DFT results

RPBE at r2SCAN's lattice gives the phosphorus-magnesium pair (P$_\text{Si}$–Mg$_\text{Si}$) in 4H-SiC (polytype 4H, defect charge +1, local symmetry C1) a d$_{min}$(P–C) at the defect of 1.746 Å.